{"compound": "cuprite-type argentous oxide", "system": "pressure: 2 GPa", "measured": "Ag2O (Pn-3m) at ambient pressure: density = 7.14 g/cm³ (298 K); Ag2O (cuprite, Pn-3m) at ambient pressure: a = 4.72 Å", "method": "DFT (LDA)", "lattice constant a [Å]": 4.605, "density [g/cm³]": 7.883, "mean distance to the nearest neighbour [Å]": 1.994, "mean distance from the Ag site to its 2 nearest neighbours [Å]": 1.994}
{"compound": "löllingite (iron diarsenide)", "method": "DFT (PBEsol)", "bulk modulus [GPa]": 160}